DFT results

compound  case  theory  remark  result
Nb on W's site beside P on S's site in free-standing monolayer 2H-WS2  -  rev-vdW-DF2  -  stable charge state at midgap Fermi level -1 e
anatase titanium dioxide  Al on the Ti site (Al_Ti), net spin moment: 2 μB for charge +1, 1 μB for charge 0  HISS  the same atoms are lower as another defect  ΔQ (+1/0) 2.58 amu^½ Å; maximum ionic displacement between the +1 and 0 charge states 0.22 Å
α-cristobalite SiO2(101) with 4.9 NH2 per nm²  C atom (in C4H10AlO; bonded to 3 H and Al) of the adsorbed product of the step N-H* + AlMe2(OiPr) → N-AlMe(OiPr)* + CH4, coverage 0.61 per nm²  PBEsol ΔSCF on r²SCAN+rVV10 geometries  its lab check passed, but had no case like this; one of several forms of this termination; the surface is metastable, as it has a lower form; the product may have lower forms  binding energy E_b of the carbon 1s level with respect to the vacuum level of the surface without adsorbates (calibrated to one measured line) 287.93 eV
non-crystalline In–Ga–Zn oxide with [In]:[Ga]:[Zn] = 1:3:2  O atom (neighbours Ga at 1.96 Å (which has 5 O), Zn at 2.04 Å (5 O), In at 2.11 Å (6 O), Ga at 2.16 Å (5 O)), sample 8, generated by quenching, no defect introduced, smeared by 1 eV, energy axis anchored to the peak position measured for ZnO  r²SCAN with a full core hole  not checked against measurements; a learned potential made the glass  peak absorption cross section at the oxygen K edge (1st peak out of 4) 0.97 Mb; σ_peak (O K-edge, 2nd of 4 peaks) 0.80 Mb; oxygen K-edge X-ray absorption cross section at peak 3 of 4 0.56 Mb; σ_abs at the 4th of 4 O K-edge maxima 0.47 Mb
amorphous In2O3  In atom (with a share of the trapped electrons; neighbours O at 2.07, 2.15 and 2.27 Å; nearest metal In at 2.75 Å; 3.99 Å from the defect) at interstitial H (charge -1; as a hydroxyl; nearest metals In at 2.6 Å, In at 2.7 Å, In at 2.7 Å, In at 2.9 Å and In at 2.9 Å)  HSE06 ΔSCF on r²SCAN geometries  not checked against measurements; a learned potential made the glass; metals trap two of the electrons, and in HSE06 such forms are almost never as stable as charge +1; includes a lasting rearrangement of the glass; without the cell's charged background, about 0.2 eV higher per unit of positive charge  In 3d core-level shift (CLS) from the mean In binding energy in the pristine film -0.14 eV
Si0.5Ge0.5(100) with OH on the Si atom and H on the Ge atom of every dimer, alternating sides along the row  band of the O-H stretch of OH bonded to Si (3 modes per cell) at the reacting site before the step O-H* + HfCl4 → O-HfCl3* + HCl, A_cell = 1.2 nm²  DFT (PBEsol)  one random arrangement of the alloy  intensity-weighted mean harmonic frequency 3692 cm-1
bare aluminum (111) substrate  band of the torsion of CH3 bonded to N (3 modes per cell) at the reacting site after the step Hf(NMe2)4 → Hf(NMe2)3* + NMe2*, A_cell = 1.1 nm²  rev-vdW-DF2  not checked against measurements; the product may have lower forms  I_IR per cell (E ⊥ surface) 4.3 km/mol
diamond cubic silicon  interstitial C adjacent to substitutional Al (C_i–Al_Si), spin magnetic moments of 0 and 1 μB in charge states +1 and 0, respectively, metastable in charge state +1  HISS  the same atoms are lower as another defect; one charge would lose its carrier to a band; this method missed its lab check  (0/+) donor level above the valence band -0.10 eV; (0/+) donor level below the conduction band 1.53 eV